DFT results

Formula, Symmetry, Case, Theory, Theoretical electronic band gap [eV]
C2Mn2Y, #139, -, LDA+SOC, 0.00
selenium(VI) fluoride, #229, at 6 GPa, DD-r2SCANH, 11.16
Co2Ni3Pt2, #12, +2.4% axial strain along [010] at fixed cross-section, HSE03, 0.00
C12H36Br2P4Tc, #121, -, rev-vdW-DF2, 0.00